DFT results

Calculations on LaPtSbO6 (P312) with r2SCAN (remark: doubtful) yield a mean electron effective mass of 2.79 m_e.
Calculations on RbAgF6 (R-3) with HSE06 (remark: doubtful: two programs disagree under PBEsol) yield a mean electron effective mass of 4.26 m_e.